Computed values

1. Ba2CuF6 [Cmce]: r2SCAN0 (remark: doubtful) calculated largest eigenvalue gap in the neighborhood of the Fermi level 6.262 eV
2. AsSc5Se5 [C2/m, no. 12], (010) slab, 8.1 Å film: HSE06 hybrid DFT (remark: doubtful: it includes the strain energy of another functional's geometry) surface energy σ 0.47 J/m²
3. AlCTa2 MAX phase [P63/mmc, no. 194], (10-10) slab, 13.3 Å film: HSE06 hybrid DFT calculated E_g 0.00 eV [experimental value: bulk AlCTa2 (211 MAX phase, P63/mmc): band gap = 0 eV (a metal, no gap)]
4. La3CrAl3Ge2 [P-62m], (10-10) surface, 18.6 Å film: r2SCAN+rVV10 E_vac − E_F 2.68 eV
5. MgPt4ScSi2 [Amm2, no. 38], neutral Pt monovacancy (site 2 of 2), 24-atom cell: r2SCAN+SOC DOS near E_F (about ±0.4 eV) 0.337 states/eV per atom
6. zinc selenide (ZnSe) [R3m, no. 160], (11-20) slab, 6.0 Å film: HSEsol (remark: doubtful: it includes the strain energy of another functional's geometry) surface energy σ 0.43 J/m² [experimental value: ZnSe (F-43m): surface energy = 0.6 J/m² ((110) face, fracture energy, fracture experiments)]
7. D03 trimanganese silicide, Bi at the Si position, 25% Bi: r2SCAN+rVV10 (remark: doubtful: the cells may be in different spin or electronic states, so their differences needn't come from the stated change) DOS near E_F (about ±0.4 eV) 0.657 states/eV per atom, spin polarization ratio near the Fermi energy -22.90 %, net spin magnetic moment per cell 35.2 μ_B, largest local magnetic moment (spin contribution) 3.327 μ_B
8. AgLa6Mg5 [Cmmm, no. 65], (100) slab, 8.2 Å film: GGA-PBEsol surface energy σ 0.86 J/m²
9. Rh3TaTi2 [P4/mmm, no. 123]: MACE-MPA-0 (machine-learned potential) formation energy per atom -0.66 eV per atom
10. Pt3Ni5 [R3m], (11-20) surface, 4.0 Å film: GGA-PBEsol average nearest-neighbor distance ⟨d_NN⟩ 2.403 Å, film thickness (nucleus to nucleus) 2.690 Å, shortest nearest-neighbor distance 2.206 Å
11. Mg2O4Zr [I41/amd, no. 141], Se at the O position, 1 in 16: HSE06 hybrid DFT calculated largest eigenvalue gap in the neighborhood of the Fermi level 4.020 eV, calculated gap between the highest occupied and lowest unoccupied levels 4.020 eV
12. Co3MoNi4 [I4/mmm, no. 139], (100) slab, 8.7 Å film: HSE06 hybrid DFT (remark: doubtful: it includes the strain energy of another functional's geometry) surface energy σ 2.01 J/m²
13. Ba2O6SrTa [C2/m, no. 12], (010) slab, 12.1 Å film: DFT-LDA (remark: doubtful: it includes the strain energy of another functional's geometry) surface energy σ 1.02 J/m²
14. Ge2Pd3SiTi3 [P-62m, no. 189]: PET-OMat-S (machine-learned potential) compression modulus 152 GPa
15. BeSeTe3Zn3 [Cm, no. 8], (010) slab, 8.3 Å film: PBEsol+D3(BJ) E_vac − E_CBM 3.37 eV
16. Ir2MoTa [P4/mmm, no. 123], neutral Ir monovacancy, 32-atom cell: r2SCAN meta-GGA DOS near E_F (about ±0.4 eV) 0.727 states/eV per atom
17. Ca3CuRhO6 [C2/c], neutral O interstitial, 44-atom cell: r2SCAN meta-GGA (remark: doubtful: the moment doesn't fit the electron count, so bands are partly filled on this k-mesh) net spin magnetic moment per cell 7.583 μ_B, largest local magnetic moment (spin contribution) 0.628 μ_B
18. Y3Se2 [R-3m]: GGA-PBEsol DOS near E_F (about ±0.4 eV) 0.788 states/eV per atom
19. Mg2S2SeZn [Cmc21, no. 36], Bi at the Zn position, 1 in 8: rMS-RPBEl (remark: doubtful: it includes the strain energy of another functional's geometry) energy of substitution 2.85 eV
20. Ca3Ga3Ge2Mn [P-62m, no. 189], (10-10) slab, 12.0 Å film: HISS (remark: doubtful) E_vac − E_F 2.93 eV
21. FeSi-type AlPd, Au at the Pd position, 1 in 16: r2SCAN meta-GGA (remark: doubtful) energy of substitution 0.71 eV
22. Ba2HfMoO6 [Fm-3m], Cs substituting for Ba, 1 in 8: PBEsol+DMFT largest long-lived d-shell local moment in the paramagnetic state 1.379 μ_B, highest instantaneous on-site magnetic moment of the d electrons 1.961 μ_B
23. Ag4CuS2 [R-3m], (0001) surface, 14.2 Å film: r2SCAN meta-GGA (remark: doubtful: the average over energy may be far from the value at the Fermi level itself, and can even change the other way) DOS near E_F (about ±0.2 eV) 0.408 states/eV per atom
24. CdSnSb2 [I-42d], (110) surface, 4.6 Å film: HSE06 hybrid DFT ionization potential (IP) 5.30 eV